[rigid-ion Morse (force field)] CaSrZr₂O₆ (Amm2): lowest optical phonon at the zone centre (negative if imaginary) = -69.98 cm⁻¹
[PET-OMAD-S (machine-learned potential)] ordered Ta₀.₅Nb₀.₅N (Cm): lowest optical phonon at the zone centre (negative if imaginary) = 143.2 cm⁻¹
[SevenNet-0 (machine-learned potential)] KAuO (P63/mmc): lowest optical phonon at the zone centre (negative if imaginary) = -193.6 cm⁻¹
[PET-MAD-S 1.6 (machine-learned potential)] Cu₂In₂SeS₃ (C2): lowest optical phonon at the zone centre (negative if imaginary) = 60.62 cm⁻¹
[r2SCAN] Cd4S3Te (P3m1): lowest optical phonon at the zone centre (negative if imaginary) = 24.63 cm⁻¹
[PET-OMat-S (machine-learned potential)] B6NSb5 (P3m1): lowest optical phonon at the zone centre (negative if imaginary) = -295.7 cm⁻¹
[CHGNet 0.3.0 (machine-learned potential)] CuO (P4₂/mmc), +2.4% uniaxial strain parallel to [001]: lowest optical phonon at the zone centre (negative if imaginary) = 119.7 cm⁻¹
[SevenNet-l3i5 (machine-learned potential)] SrZnOTe (Cmcm): lowest optical phonon at the zone centre (negative if imaginary) = -125.0 cm⁻¹
[rigid-ion Morse (force field)] ZrSnSi₂O₈ (Pm): lowest optical phonon at the zone centre (negative if imaginary) = -241.0 cm⁻¹
[MACE-MPA-0 (machine-learned potential)] PbTi₂NbO₆ (P4/mmm): lowest optical phonon at the zone centre (negative if imaginary) = -232.3 cm⁻¹
[PET-MAD-S 1.6 (machine-learned potential)] Lu₂InGaSe₆ (P-3m1): lowest optical phonon at the zone centre (negative if imaginary) = -28.81 cm⁻¹
[SevenNet-l3i5 (machine-learned potential)] Na₃Fe₃GeO₈ (P2/m): lowest optical phonon at the zone centre (negative if imaginary) = 118.7 cm⁻¹